Calculated properties

crystal & system & theory & remark & reaction barrier measured from the adsorbed reactant [eV] \\
\hline
breakdown of Si(CH3)(OH) already adsorbed on molybdenum (110) into SiCH3* and OH* & - & optB88-vdW//rev-vdW-DF2 & the same calculation in rev-vdW-DF2 missed its lab check & 0.19 \\
the reaction Ru(PF3)* → Ru* + PF3* on Ru(0001) precovered with 9.8 O per nm² & 1.02 nm² cell & r2SCAN+rVV10//rev-vdW-DF2 & the same calculation in rev-vdW-DF2 missed its lab check on clean surfaces' barriers; the barrier may be too high, as the path starts above the reactants' lowest state; the saddle has no imaginary mode on a rigid slab & 0.95 \\
loss of one H from AlH2(N(CH3)3)* to form AlH(N(CH3)3)* and H* on rhodium (111) & - & rev-vdW-DF2 & this method missed its lab check & 0.05 \\